{"formula": "ordered Mg0.5Zn0.5O", "sg": "#141", "xc": "DFT-PBE", "shear modulus [GPa]": 85, "Young's modulus [GPa]": 216}